## W$_2$OsB [P2$_1$2$_1$2$_1$]
DFT (PBE) results
density: 18.12 g/cm³
cohesive energy: 8.03 eV/atom
states at Fermi level: 0.42 per eV per atom

## Ba$_2$ReTcO$_6$ [P4/mmm]
DFT (r2SCAN) results
density: 8.27 g/cm³
cohesive energy: 5.86 eV/atom

## MnVO3 [Cmcm]
PBE+U results
density: 3.32 g/cm³

## K$_2$OsTaO$_6$ [Imma]
r²SCAN+rVV10 results
density: 6.34 g/cm³
cohesive energy: 5.76 eV/atom

## BaPt(CN)$_4$ [Immm]
DFT (r2SCAN) results
density: 2.83 g/cm³
energy above competing phases: 136 meV/atom
cohesive energy: 5.98 eV/atom

## orthorhombic lanthanum manganese oxide
r²SCAN+U+rVV10 results
density: 6.69 g/cm³
states at Fermi level: 0.09 per eV per atom
experiment: density = 6.89 g/cm³ (pseudocubic distorted perovskite, calculated from crystal structure)

## Cs$_2$Zn$_3$S$_4$ [C222]
DFT (PBE) results
density: 4.13 g/cm³
energy above competing phases: 38 meV/atom
cohesive energy: 2.83 eV/atom
experiment: Cs2Zn3S4 (Cs2Mn3S4 type, Ibam): density = 4.22 g/cm³ (directly measured density)

## CoF3 [C2/c]
r²SCAN+U results
density: 4.01 g/cm³
energy above competing phases: -145 meV/atom
experiment: CoF3 (phase not stated): density = 3.88 g/cm³ (hexagonal crystals)

## Cr$_2$IrB$_2$ [Cmmm], spin-restricted
DFT (r2SCAN) results
density: 11.15 g/cm³
cohesive energy: 5.58 eV/atom
states at Fermi level: 0.75 per eV per atom

## NaLu$_2$PS$_2$ [R$\bar{3}$m]
r²SCAN+rVV10 results
density: 6.03 g/cm³
energy above competing phases: 44 meV/atom
cohesive energy: 5.31 eV/atom

## Ta3C2N [R-3m]
DFT (r2SCAN) results
density: 14.72 g/cm³
energy above competing phases: 42 meV/atom
cohesive energy: 8.18 eV/atom
states at Fermi level: 0.27 per eV per atom

## Ti2Te2Se [R-3m]
r²SCAN+rVV10 results
density: 6.09 g/cm³
energy above competing phases: 78 meV/atom
cohesive energy: 4.47 eV/atom
states at Fermi level: 0.39 per eV per atom

## Ba$_2$SrSi$_3$O$_9$ [C2/c]
DFT (r2SCAN) results
density: 3.99 g/cm³
energy above competing phases: 9 meV/atom
cohesive energy: 6.27 eV/atom

## NaAgO$_2$ [Cmme]
DFT (r2SCAN) results
density: 5.03 g/cm³

## Ca$_2$Lu$_2$O$_5$ [C2/m]
DFT (r2SCAN) results
density: 6.99 g/cm³
energy above competing phases: 44 meV/atom
cohesive energy: 6.53 eV/atom

## TiFeSi [Ima2], spin-restricted
DFT (r2SCAN) results
density: 5.76 g/cm³
cohesive energy: 5.25 eV/atom
states at Fermi level: 0.373 per eV per atom
experiment: TiFeSi (ordered Fe2P-type superstructure, orthorhombic, Ima2): density = 5.51 g/cm³ (X-ray density)

## CaGeSi3 [P63mc]
DFT (r2SCAN) results
density: 3.02 g/cm³
energy above competing phases: 53 meV/atom
cohesive energy: 4.24 eV/atom
states at Fermi level: 0.05 per eV per atom

## caesium auride [P6$_3$/mmc]
DFT (r2SCAN) results
density: 5.73 g/cm³
cohesive energy: 2.34 eV/atom
experiment: CsAu (CsCl type, Pm-3m): density = 7.065 g/cm³

## GdPt2Si2 [P4/nmm]
r²SCAN+rVV10 results
density: 11.68 g/cm³
energy above competing phases: -71 meV/atom
cohesive energy: 6.39 eV/atom
states at Fermi level: 0.44 per eV per atom

## lanthanum orthochromite [Pm$\bar{3}$m]
r²SCAN+U results
density: 6.82 g/cm³
energy above competing phases: 38 meV/atom
experiment: LaCrO3 (perovskite, Pnma): density = 6.74 g/cm³

## Rb$_2$LiTiF$_6$ [Fm$\bar{3}$m]
r²SCAN+U results
density: 4.02 g/cm³
energy above competing phases: -22 meV/atom

## Rb$_2$ScBr$_3$Cl$_2$ [P2$_1$], spin-restricted
DFT (PBE) results
density: 2.78 g/cm³
cohesive energy: 3.47 eV/atom

## Rb$_7$V$_2$F$_{11}$ [Cmmm]
r²SCAN+U results
density: 3.88 g/cm³
energy above competing phases: 57 meV/atom

## KCdMn$_2$O$_8$ [R$\bar{3}$]
DFT (r2SCAN) results
density: 3.79 g/cm³
cohesive energy: 4.02 eV/atom
states at Fermi level: 0.50 per eV per atom